First-principles data

| Formula | Method | Remark | Result |
|---|---|---|---|
| adsorbed cyclo[CH(SiCl)CHCHCHCH] → adsorbed cyclopentadienyl + adsorbed SiCl on MoSi2(110) in its tetragonal form, Mo/Si-terminated | rev-vdW-DF2 | - | Si-C bond length in the transition state (breaking bond) 2.48 Å; absolute value of the transition-state imaginary frequency, frozen slab 104 1/cm; net atomic Bader charges summed over the adsorbate in the transition state -1.03 e; zero-point energy correction to the forward activation energy -0.02 eV |
| the reaction cyclo[CH(SiI2)CHCHCHCH]* → (Cp)* + SiI2* on Si/Ti-terminated Ti5Si3(0001) | rev-vdW-DF2 | the program warned about an electronic state | Si-C bond length in the transition state (breaking bond) 2.17 Å; absolute value of the transition-state imaginary frequency, frozen slab 118 1/cm; zero-point energy correction to the forward activation energy -0.12 eV |